DFT results

| formula | case | theory | remark | result |
|---|---|---|---|---|
| amorphous Al2O3 with a surface F density of 7.2 nm⁻² | reaction [C6H6N]H* + Ru(EtCp)2 → [C6H6N]Ru(EtCp)* + EtCpH (Ru(EtCp)2 = bis(ethylcyclopentadienyl)ruthenium) at a full inhibitor layer of aniline (bound by aniline → aniline*; 0.9 per nm²), 1.11 nm² supercell, gas pressure 10 Pa | transition-state theory on ωB97M-V//r²SCAN+rVV10 | not checked against measurements; one patch of a glass that a learned potential made; the separated products may be too high; the slab has a lower form; with estimated vibrations | Arrhenius activation energy of the gaseous product's desorption step, 250 °C 0.98 eV; base-10 logarithm of the product desorption rate constant in s⁻¹ at 250 °C 8.7 |
| amorphous Si3N4 with surface densities of 4.3 NH2 and 4.3 NH per nm² | reaction N-H* + Mn(EtCp)2 → N-Mn(EtCp)* + EtCpH (Mn(EtCp)2 = bis(ethylcyclopentadienyl)manganese), 1.16 nm² supercell, gas pressure 10 Pa | transition-state theory on r²SCAN+rVV10 | not checked against measurements; includes a change of spin, on which the methods differ by about 1 eV; its edge-sharing tetrahedra may be unusually reactive; one patch of a glass that a learned potential made; the slab has a lower form | Arrhenius activation energy of the gaseous product's desorption step, 250 °C 0.69 eV |
| hydroxylated m-ZrO2(-111) surface (4.5 bridging OH/nm²) | reaction [C2H5O]* + MoCl5 → Cl* + [C2H5O]MoCl4 at a full inhibitor layer of ethanol (bound by EtOH + OH* → C2H5O* + H2O; 4.5 per nm²), 1.33 nm² supercell, gas pressure 10 Pa | transition-state theory on rev-vdW-DF2//r²SCAN+rVV10 | not checked against measurements; in the adsorbed product the ligand only bridges to the surface; with estimated vibrations | Arrhenius activation energy of the gaseous product's desorption step, 400 °C 1.09 eV; base-10 logarithm of the product desorption rate constant in s⁻¹ at 400 °C 11.1 |
| a-Si2N2O surface with 1.7 NH2 nm⁻², 3.4 OH nm⁻² and 3.4 NH nm⁻² | reaction O-H* + RuCp2 → O-Ru(C5H5)* + CpH (RuCp2 = bis(cyclopentadienyl)ruthenium), 1.18 nm² supercell, gas pressure 10 Pa | transition-state theory on optB88-vdW//r²SCAN+rVV10 | not checked against measurements; its edge-sharing tetrahedra may be unusually reactive; one patch of a glass that a learned potential made; the slab has a lower form | Arrhenius activation energy of the gaseous product's desorption step, 250 °C 1.51 eV; base-10 logarithm of the product desorption rate constant in s⁻¹ at 250 °C 4.4 |
| Si(100)-(2×1), with one OH and one H on each dimer, and every OH on the same side of the row | reaction O-H* + Hf(NEtMe)4 → O-Hf(NEtMe)3* + HNEtMe (Hf(NEtMe)4 = tetrakis(ethylmethylamido)hafnium), 1.18 nm² cell, gas at 10 Pa | transition-state theory on optB88-vdW//r²SCAN+rVV10 | not checked against measurements; an upper limit | Arrhenius activation energy of the gaseous product's desorption step, 250 °C 0.82 eV; base-10 logarithm of the product desorption rate constant in s⁻¹ at 250 °C 11.4 |
| bare Cu(111) surface | reaction [C6H6N]* + HfCp2Me2 → Me* + [C6H6N]Hf(C5H5)2Me (HfCp2Me2 = bis(cyclopentadienyl)dimethylhafnium) at a full inhibitor layer of aniline (bound by aniline → C6H6N* + ½ H2; 5.4 per nm²), less one molecule per cell,, 1.48 nm² supercell, gas pressure 10 Pa | transition-state theory on rev-vdW-DF2//r²SCAN+rVV10 | not checked against measurements; a surface atom is drawn up, over an unknown barrier; with estimated vibrations | Arrhenius activation energy of the gaseous product's desorption step, 250 °C 1.07 eV; base-10 logarithm of the product desorption rate constant in s⁻¹ at 250 °C 8.6 |
| bare Mo(110) surface | reaction C6H5* + H2 → C6H6 + H* at a full inhibitor layer of C6H6 (bound by C6H6 → C6H5* + ½ H2; 2.6 per nm²), 1.54 nm² supercell, gas pressure 10 Pa | transition-state theory on optB88-vdW//r²SCAN+rVV10 | r2SCAN+rVV10 missed its lab check on layers' densities and losses | Arrhenius activation energy of the gaseous product's desorption step, 250 °C 1.86 eV; base-10 logarithm of the product desorption rate constant in s⁻¹ at 250 °C -0.5 |
| a-HfO2 (6.7 OH/nm²) | reaction O-H* + Hf(OiPr)4 → O-Hf(OiPr)3* + iPrOH (Hf(OiPr)4 = tetraisopropoxohafnium) at a full inhibitor layer of (dimethylamino)trimethylsilane (bound by SiMe3(NMe2) + H* → SiC3H9* + C2H7N; 2.5 per nm²), 1.19 nm² supercell, gas pressure 10 Pa | transition-state theory on r²SCAN+rVV10 | not checked against measurements; a surface atom is drawn up, over an unknown barrier; one patch of a glass that a learned potential made; with estimated vibrations | Arrhenius activation energy of the gaseous product's desorption step, 250 °C 0.63 eV; base-10 logarithm of the Arrhenius A factor for release of the gaseous product from the surface, in s⁻¹, at 250 °C 17.4; base-10 logarithm of the product desorption rate constant in s⁻¹ at 250 °C 11.3 |
| hydroxylated rutile SnO2(110), with 4.7 terminal OH and 4.7 bridging OH per nm² | reaction C3H9OSi* + H* → C3H10OSi at a full inhibitor layer of (dimethylamino)trimethylsilane (bound by SiMe3(NMe2) + H* → SiC3H9* + C2H7N; 2.3 per nm²), 1.29 nm² cell | transition-state theory on r²SCAN+rVV10 | this method missed its lab check on layers' densities and losses; sensitive to the slab's thickness | Arrhenius activation energy of the gaseous product's desorption step, 250 °C 2.10 eV; base-10 logarithm of the Arrhenius A factor for release of the gaseous product from the surface, in s⁻¹, at 250 °C 18.8; base-10 logarithm of the product desorption rate constant in s⁻¹ at 250 °C -1.4 |
| TiN(111) with F adsorbed at full coverage in the would-be N positions of the next layer | reaction F* + MoCl5 → Cl* + MoFCl4, 0.93 nm² supercell, gas pressure 10 Pa | transition-state theory on r²SCAN+rVV10 | not checked against measurements; with estimated vibrations | Arrhenius activation energy of the gaseous product's desorption step, 250 °C 1.04 eV; base-10 logarithm of the Arrhenius A factor for release of the gaseous product from the surface, in s⁻¹, at 250 °C 17.9; base-10 logarithm of the product desorption rate constant in s⁻¹ at 250 °C 7.9 |
| Si0.5Ge0.5(100)-(2×1):H (1 H per dimer atom) | reaction Ge-H* + Ru(EtCp)2 → Ge-Ru(EtCp)* + EtCpH (Ru(EtCp)2 = bis(ethylcyclopentadienyl)ruthenium), 1.22 nm² supercell, gas pressure 10 Pa | transition-state theory on rev-vdW-DF2//r²SCAN+rVV10 | not checked against measurements; one random arrangement of the alloy | Arrhenius activation energy of the gaseous product's desorption step, 250 °C 1.23 eV; base-10 logarithm of the product desorption rate constant in s⁻¹ at 250 °C 7.8 |
| amorphous Ta2O5 with 4.7 OH per nm² on which Ru(chd)(CO)3 has adsorbed as Ru(chd)(CO)2* with release of CO | reaction Ru(chd)(CO)2* + H2 → Ru(chd)(CO)2(H2) (which leaves the surface), 1.27 nm² supercell, gas pressure 10 Pa | transition-state theory on HSE06-D3(BJ)//r²SCAN+rVV10 | not checked against measurements; one patch of a glass that a learned potential made; the precursor's own reaction is doubtful; the slab has a lower form | Arrhenius activation energy of the gaseous product's desorption step, 250 °C 1.06 eV; base-10 logarithm of the product desorption rate constant in s⁻¹ at 250 °C 7.6 |
| clean NiSi(010) facet (space group No. 62 in the Pnma setting, shortest lattice vector b) | reaction [C6H5N]H* + Hf(NMe2)4 → [C6H5N]Hf(NMe2)3* + HNMe2 (Hf(NMe2)4 = tetrakis(dimethylamido)hafnium) at a full inhibitor layer of aniline (bound by aniline → C6H6N* + H*; 2.7 per nm²), 1.13 nm² supercell, gas pressure 10 Pa | transition-state theory on optB88-vdW//r²SCAN+rVV10 | not checked against measurements; other bonds change too; the slab has a lower form; with estimated vibrations | Arrhenius activation energy of the gaseous product's desorption step, 250 °C 0.77 eV; base-10 logarithm of the product desorption rate constant in s⁻¹ at 250 °C 11.0 |
| a-SiO2 (4.1 OH/nm²) | reaction RuCpEt(CO)2 → Ru(C5H5)Et(CO)* + CO (RuCpEt(CO)2 = dicarbonyl(cyclopentadienyl)(ethyl)ruthenium) at a full inhibitor layer of acetic acid (bound by AcOH + OH* → C2H3O2* + H2O; 3.4 per nm²), 1.45 nm² supercell, gas pressure 10 Pa | transition-state theory on HSE06-D3(BJ)//r²SCAN+rVV10 | not checked against measurements; one patch of a glass that a learned potential made; the separated products may be too high; the slab has a lower form; with estimated vibrations | Arrhenius activation energy of the gaseous product's desorption step, 250 °C 0.22 eV; base-10 logarithm of the product desorption rate constant in s⁻¹ at 250 °C 12.2 |
| amorphous WO3 with 4.1 OH per nm² (a model of tungsten's native oxide), carrying the product of O-H* + Ru(acac)3 → O-Ru(acac)2* + Hacac | reaction Ru(acac)2* + H2 → RuH(acac)* + Hacac, 1.46 nm² supercell, gas pressure 10 Pa | transition-state theory on r²SCAN+rVV10 | not checked against measurements; one patch of a glass that a learned potential made; the precursor's own reaction is doubtful; with estimated vibrations | Arrhenius activation energy of the gaseous product's desorption step, 250 °C 0.57 eV; base-10 logarithm of the Arrhenius A factor for release of the gaseous product from the surface, in s⁻¹, at 250 °C 18.4; base-10 logarithm of the product desorption rate constant in s⁻¹ at 250 °C 12.9 |
| a-InGaZnO4 (6.9 OH/nm²) | reaction Ru(dmbd)(CO)3 → Ru(dmbd)(CO)2* + CO (Ru(dmbd)(CO)3 = tricarbonyl(2,3-dimethylbutadiene)ruthenium), 1.16 nm² supercell, gas pressure 10 Pa | transition-state theory on optB88-vdW//r²SCAN+rVV10 | not checked against measurements; one patch of a glass that a learned potential made; the slab has a lower form | Arrhenius activation energy of the gaseous product's desorption step, 250 °C 0.27 eV; base-10 logarithm of the product desorption rate constant in s⁻¹ at 250 °C 12.2 |